Computed values

- Sr<sub>2</sub>Al<sub>2</sub>Se<sub>5</sub> [Pbca]: r2SCAN volume 26.8 A^3/atom
- YIn<sub>2</sub>N<sub>3</sub> [P-3m1]: r2SCAN ρ 7.52 g/cm³, decomposition energy ΔE<sub>d</sub> (compound minus competing phases) 114 meV atom⁻¹, cohesive energy per atom 4.49 eV/atom
- TaFe<sub>2</sub>Rh [P4/mmm]: r2SCAN maximum on-site magnetic moment 2.99 Bohr magnetons, magnetisation μ<sub>0M</sub> 0.00 T, absolute value of the spin polarization at E<sub>F</sub> 0.00 %, E(lowest non-FM order) − E(FM) -4 meV per magnetic atom
- CaLuCo<sub>2</sub>C<sub>2</sub> [P-4m2]: r2SCAN ρ 6.50 g/cm³, cohesive energy per atom 5.36 eV/atom, N(E<sub>F</sub>) 0.525 per eV per atom
- CoPdZn2 [P4/mmm], double counting: fixed, bands: r2scan, kelvin: 600: r2SCAN+DMFT at 600 K with a fixed double counting, paramagnetic PM-state E<sub>gap</sub> (DMFT) 0.0 eV, largest PM-state long-lived site magnetic moment along one axis calculated with DMFT 0.50 Bohr magnetons, largest equal-time local moment ⟨m_z²⟩^(1/2) from dynamical mean-field theory (DMFT) 1.35 Bohr magnetons
- ScCr<sub>2</sub>Nb<sub>3</sub>N<sub>6</sub> [P6<sub>3</sub>/mcm]: r2SCAN volume 10.2 A^3/atom
- Ti<sub>2</sub>RuO [Cmcm]: r2SCAN ρ 6.89 g/cm³, cohesive energy per atom 6.29 eV/atom, N(E<sub>F</sub>) 0.451 per eV per atom
- NaHgAs [I4/mmm]: G0W0 from HSE06 with spin-orbit coupling signed inversion gap at the G0W0 level (negative when bands are inverted) 2.48 eV, G0W0 class margin 2.48 eV, persistent inversion energy in the single-shot GW approximation 2.48 eV
- Zn<sub>3</sub>Fe<sub>14</sub>O<sub>24</sub> [Imm2]: r2SCAN+U net spin moment 0.98 μB/atom
- MnFeIn2O6 [P21/c]: r2SCAN ρ 6.72 g/cm³, decomposition energy ΔE<sub>d</sub> (compound minus competing phases) 72 meV atom⁻¹, cohesive energy per atom 4.77 eV/atom
- Mn<sub>5</sub>Ge<sub>2</sub>SiB [Cmcm]: r2SCAN ρ 7.02 g/cm³, decomposition energy ΔE<sub>d</sub> (compound minus competing phases) 59 meV atom⁻¹, cohesive energy per atom 4.10 eV/atom, N(E<sub>F</sub>) 0.28 per eV per atom
- (11-20) MgBe<sub>3</sub>SiP<sub>4</sub> surface [P6<sub>3</sub>mc]: r2SCAN surface energy γ 0.85 J m-2
- TlOsO<sub>4</sub> [I4<sub>1</sub>/amd]: r2SCAN computed E<sub>g</sub>^dir 0.56 eV
- Ag<sub>3</sub>Zn [Fm-3m], spin polarization neglected: r2SCAN+rVV10 ΔE<sub>f</sub> 0.02 eV/atom
- MgNiMnO<sub>4</sub> [Cmmm], transition: Néel: HSE06 fit to orders Weiss temperature θ from exchange constants fitted to HSE06 spin-configuration energies -46 K
- KCaAl<sub>2</sub>F<sub>9</sub> [C222<sub>1</sub>]: r2SCAN net spin moment 0.00 μB/atom
- Ru2VO6 [C2/m]: r2SCAN+U volume 10.0 A^3/atom
- CsFeO<sub>2</sub> [C2/c]: r2SCAN+U volume 21.2 A^3/atom
- Co6RhPt [P4/mmm]: r2SCAN bulk modulus 211 GPa
- Ti5N4 [I4/m], no spin: r2SCAN ΔE<sub>f</sub> -1.81 eV/atom
- (001) VSn<sub>2</sub> surface [Fddd]: PBEsol surface energy γ 1.18 J m-2
- Cu<sub>3</sub>VS<sub>3</sub> [P2]: r2SCAN+rVV10 maximum on-site magnetic moment 2.11 Bohr magnetons, magnetisation μ<sub>0M</sub> 0.00 T, absolute value of the spin polarization at E<sub>F</sub> 23 %, E(lowest non-FM order) − E(FM) -56 meV per magnetic atom
- (0001) ordered Zr<sub>0.5</sub>Ti<sub>1.5</sub>MoFe<sub>6</sub> surface [P-62m]: r2SCAN surface energy γ 2.55 J m-2
- (010) WFe<sub>3</sub>P<sub>2</sub> surface [Pmn2<sub>1</sub>]: r2SCAN surface energy γ 2.36 J m-2
- BiSnTe<sub>3</sub> [R-3], start: HSE06: G0W0 from HSE06 with spin-orbit coupling G0W0 class margin 0.30 eV, signed inversion gap at the G0W0 level (negative when bands are inverted) 0.30 eV
- Rb3Fe2GaO6 [P21]: HSE06 computed band gap 4.51 eV
- PtAu<sub>2</sub>CrO<sub>6</sub> [P2/m]: r2SCAN+U net spin moment 0.00 μB/atom
- Pt<sub>3</sub>AgO [C2/m]: r2SCAN ΔE<sub>f</sub> -0.18 eV/atom
- (100) Cr3Si-type Nb<sub>3</sub>Al surface: r2SCAN surface energy γ 2.22 J m-2
- FeTaO<sub>4</sub> [P2/c]: r2SCAN+U+rVV10 bulk modulus 190 GPa
- AuZn<sub>2</sub>In [Pmmn]: r2SCAN+rVV10 ρ 10.36 g/cm³, decomposition energy ΔE<sub>d</sub> (compound minus competing phases) 61 meV atom⁻¹, cohesive energy per atom 2.60 eV/atom, N(E<sub>F</sub>) 0.30 per eV per atom
- ZnScN [I4/mmm]: r2SCAN computed band gap 0.00 eV